DFT results

rhombohedral LaAlO3, (F_O–Mg_Al) defect complex / HSE06 (remark: a level of F_O–Mg_Al may be missing) / binding energy of the complex (Fermi level at the valence band maximum, positive if bound) 0.08 eV / binding energy of the complex (Fermi level in the middle of the gap, positive if bound) 0.41 eV / binding energy of the complex (Fermi level at the conduction band minimum, positive if bound) 0.41 eV
monoclinic ZrO2 [P2_1/c], (Ge_Zr–Si_Zr) defect complex / PBE0 (remark: some electrons of Ge_Zr–Si_Zr(-4) may be the host's own; some electrons of Si_Zr(-2) may be the host's own; a level of Ge_Zr–Si_Zr may be missing) / binding energy of the complex (Ge_Zr′′ + Si_Zr′′ → (Ge_Zr-Si_Zr)′′′′, positive if bound) -0.29 eV
quartz (SiO2) [P3_221], (N_O–V_O) defect complex / HSE06 (remark: N_O–v_O(+2) is lower with its parts further apart; a lower state of N_O–v_O(+2) may be missing; N_O–v_O(+2) may not be converged) / binding energy of the complex (Fermi level at the valence band maximum, positive if bound) -1.06 eV
2H-MoS2, (Nb_Mo–P_S) defect complex / HSE06 / binding energy of the complex (Nb_Mo′ + P_S′ + 2 h⁺ → (Nb_Mo-P_S)^{×}, positive if bound) -0.10 eV / binding energy of the complex (Nb_Mo′ + P_S′ + h⁺ → (Nb_Mo-P_S)′, positive if bound) -0.20 eV
tungstenite (WS2) [P6_3/mmc], (Nb_W–H_i) defect complex / HSE06 / binding energy of the complex (Fermi level at the conduction band minimum, positive if bound) -0.09 eV
C [Fd-3m], As on C's site next to P on C's site / HSE06 (remark: As_C–P_C(0) is lower with its parts further apart) / binding energy of the complex (As_C^{×} + P_C^{×} → (As_C-P_C)^{×}, positive if bound) 0.32 eV
monoclinic HfO2 [P2_1/c], (Nb_Hf–O_i) defect complex / r2SCAN (remark: Nb_Hf–O_i(+1) is lower with its parts further apart) / binding energy of the complex (Nb_Hf^{•} + O_i^{×} → (Nb_Hf-O_i)^{•}, positive if bound) -0.12 eV
monoclinic Ga2O3, (V_O–V_O) defect complex / HSE06 (remark: v_O–v_O(+4) is lower with its parts further apart) / binding energy of the complex (V_O^{••} + V_O^{••} → (V_O-V_O)^{••••}, positive if bound) -1.08 eV
h-BN, (C_N–V_N) defect complex / PBE0 / binding energy of the complex (C_N′ + V_N′ → (C_N-V_N)′′, positive if bound) -0.52 eV
α-quartz GeO2, (V_O–V_O) defect complex / HSE06 / binding energy of the complex (V_O^{×} + V_O^{×} + e⁻ → (V_O-V_O)′, positive if bound) 0.39 eV / binding energy of the complex (V_O^{×} + V_O^{×} + 2 e⁻ → (V_O-V_O)′′, positive if bound) 0.46 eV
theta-Al2O3, (Hf_Al–V_O) defect complex / HSE06 / binding energy of the complex (Hf_Al^{•} + V_O^{×} → (Hf_Al-V_O)^{•}, positive if bound) 0.00 eV / binding energy of the complex (Hf_Al^{×} + V_O^{×} → (Hf_Al-V_O)^{×}, positive if bound) 1.15 eV / binding energy of the complex (Hf_Al′ + V_O^{×} → (Hf_Al-V_O)′, positive if bound) 1.32 eV